DFT results

LAK predicts that monoclinic CuAl3 in C2/m has a density of electronic states g(E) within roughly 0.2 eV on either side of the Fermi level of 0.331 states/eV per atom and an average Fermi velocity of 11.49 10⁵ m/s.
GGA-PBE predicts that rhombohedral ordered SnS1.75Se0.25 in R3m ([1-100] axis strained uniaxially by +0.75%) (remark: doubtful) has a hole effective mass (harmonic mean over directions) of 0.974 m₀.
EAM (force field) gives tetragonal Fe2Co3Pt3 in P-4m2 (+1.6% biaxial strain parallel to (001), zero out-of-plane strain) a ΔE vs. the undeformed cell of 8.295 meV/atom and an average in-plane stress (σ_xx + σ_yy)/2 (tensile > 0) of 6.561 GPa.
r²SCAN predicts that rhombohedral silver sulfobromide in R32 has a theoretical density of 6.319 g/cm³, an average nearest-neighbor distance of 2.567 Å, a unit-cell parameter a of 6.858 Å, a c lattice constant of 8.431 Å and a shortest distance between silver and a neighbouring atom of 2.496 Å.
PET-MAD-S 1.6 (machine-learned potential) gives Cd6S2Se3Te in P3m1 a minimum optical phonon frequency ω_min at the Γ point (imaginary modes negative) of 21.56 cm-1.
GGA-PBEsol gives IrCo2NiAl4 in Pmmm a longest Co bond length in the first coordination shell of 2.485 Å.
r²SCAN predicts that orthorhombic W2Mo in Cmme (under biaxial strain of +2.4% in the (001) plane) has a volume per atom of 16.3 Å3/atom.
GGA-PBEsol gives monoclinic ordered TiNbSi1.25Ge0.75 in Pm ([100] axis strained uniaxially by +0.75%) a density of electronic states g(E) within roughly 0.4 eV on either side of the Fermi level of 0.551 states/eV per atom, a ΔE vs. the undeformed cell of 0.184 meV/atom and a σ_uniaxial (tensile > 0) of 0.573 GPa.
r2SCAN+SOC gives cubic K2GaBO4 in F-43m (remark: doubtful) a hole effective mass (harmonic mean over directions) of 2.083 m₀.
r²SCAN predicts that hexagonal W4Mo3N7 in P-6m2 (P-6m2 ordered phase, 7% dissimilar pairs) has a volume per atom of 10.2 Å3/atom.
PBE+D3(BJ) predicts that triclinic ordered InSe0.5S0.5 in P-1 has a volume per atom of 24.6 Å3/atom.
MACE-MPA-0 (machine-learned potential) gives tetragonal La2RuScO6 in I4/m a formation energy per atom of -2.94 eV atom⁻¹.